r²SCAN gives NaPaN2 in No. 166 an electron effective mass in the ab plane of 6.5 m₀ and an electron m* (∥ c) of 2.0 m₀.
r2SCAN+rVV10 gives Pb(AsF6)2 in No. 115 an electron effective mass in the ab plane of 1.3 m₀ and an electron m* (∥ c) of 2.0 m₀.
r2SCAN+rVV10 gives Cs5HI4 in No. 79 an electron effective mass in the ab plane of 0.98 m₀ and an electron m* (∥ c) of 0.65 m₀.
r2SCAN+U gives Fe4(PO4)3(OH)3 in No. 15 a me* along b of 33 m₀ and an effective electron mass at 28° to the [101] direction of 44 m₀.
r2SCAN+rVV10 predicts that Rb2LiSb in Cmcm has an a-axis electron effective mass of 0.19 m₀, an electron m* (∥ c) of 0.20 m₀ and a me* along b of 0.22 m₀.
r2SCAN+rVV10 predicts that C2H10Cl2N2Pt in P4/mnc has an electron effective mass in the ab plane of 1.7 m₀ and an electron m* (∥ c) of 7.0 m₀.
r2SCAN+U gives Sr3Mn2O6 in No. 167 an electron effective mass in the ab plane of 7.2 m₀ and an electron m* (∥ c) of 5.2 m₀.
r²SCAN predicts that Na3Dy2(BO3)3 in No. 38 has an electron m* (∥ c) of 0.50 m₀, an a-axis electron effective mass of 0.51 m₀ and a me* along b of 0.64 m₀.